the reaction CHOH* → CH* + OH* on Ru(10-11) / RPBE//rev-vdW-DF2 (remark: not checked against measurements) / reaction energy with each species adsorbed separately: -1.56 eV
reaction Mo((CH3)3CN)2(N(CH3)2)* → Mo((CH3)3CN)2* + N(CH3)2* on Mo(321) / rev-vdW-DF2 (remark: this method puts whole depositions too far uphill) / reaction energy with each species adsorbed separately: -1.21 eV